{"formula": "Nb3S2", "sg": "I4/mmm", "xc": "vdW-DF2", "lowest zone-center optical phonon frequency (negative if imaginary) [cm⁻¹]": 66.12}
{"formula": "V2Rh2GaAl", "sg": "P-6m2", "xc": "DFT (PBEsol)", "lowest zone-center optical phonon frequency (negative if imaginary) [cm⁻¹]": -54.41}
{"formula": "CrRhPd6", "sg": "P4/mmm", "xc": "PET-OMat-S (machine-learned potential)", "remark": "not the ground state", "lowest zone-center optical phonon frequency (negative if imaginary) [cm⁻¹]": 74.40}
{"formula": "tetragonal HfV₃CN₃", "sg": "P4/mmm", "xc": "PET-OMat-S (machine-learned potential)", "lowest zone-center optical phonon frequency (negative if imaginary) [cm⁻¹]": -195.0}
{"formula": "C6H22Br4N2Sn", "sg": "P-1", "case": "at 4 GPa", "xc": "rVV10", "lowest zone-center optical phonon frequency (negative if imaginary) [cm⁻¹]": 42.18}
{"formula": "triclinic C₁₇H₁₀N₅O₈Te₄", "sg": "P-1", "xc": "r2SCAN+D3(BJ)", "lowest zone-center optical phonon frequency (negative if imaginary) [cm⁻¹]": 20.54}
{"formula": "monoclinic Co-Cu-Al compound CoCuAl₄", "sg": "C2/m", "xc": "MACE-MPA-0 (machine-learned potential)", "lowest zone-center optical phonon frequency (negative if imaginary) [cm⁻¹]": 98.59}
{"formula": "beta-CdUO₄", "case": "ε_[001] = +0.8%, uniaxial", "xc": "r2SCAN meta-GGA", "lowest zone-center optical phonon frequency (negative if imaginary) [cm⁻¹]": 85.80, "average high-frequency dielectric constant": 4.882, "mean long-wavelength refractive index": 2.209}
{"formula": "orthorhombic Rh-Co compound Rh₅Co", "sg": "Cmmm", "xc": "SevenNet-0 (machine-learned potential)", "lowest zone-center optical phonon frequency (negative if imaginary) [cm⁻¹]": 111.6}
{"formula": "AuAlS2", "sg": "I-42d", "xc": "PET-OMat-S (machine-learned potential)", "lowest zone-center optical phonon frequency (negative if imaginary) [cm⁻¹]": -37.23}
{"formula": "Ag2Ga2Se3S", "sg": "Fmm2", "xc": "PET-MAD-S 1.6 (machine-learned potential)", "lowest zone-center optical phonon frequency (negative if imaginary) [cm⁻¹]": -57.68}
{"formula": "orthorhombic Mn-Fe-Hg-Al compound Mn₃FeHg₂Al₂", "sg": "Fmmm", "xc": "r2SCAN meta-GGA", "remark": "doubtful", "lowest zone-center optical phonon frequency (negative if imaginary) [cm⁻¹]": 68.09}
{"formula": "C14H9I", "sg": "Pnma", "case": "at 3 GPa", "xc": "rVV10", "lowest zone-center optical phonon frequency (negative if imaginary) [cm⁻¹]": 22.69}
{"formula": "hcp Ru", "sg": "P6₃/mmc", "case": "ε_biax = +0.8% in the (0001) plane", "xc": "EAM (force field)", "lowest zone-center optical phonon frequency (negative if imaginary) [cm⁻¹]": 175.9}
{"formula": "orthorhombic Ti-Ta-Rh-Pt compound TiTaRh₅Pt", "sg": "Pmm2", "xc": "PET-OMat-S (machine-learned potential)", "lowest zone-center optical phonon frequency (negative if imaginary) [cm⁻¹]": 111.0}
{"formula": "L21 InNi₂U", "case": "ε_biax = +2.4% in the (001) plane", "xc": "SevenNet-l3i5 (machine-learned potential)", "lowest zone-center optical phonon frequency (negative if imaginary) [cm⁻¹]": -52.52}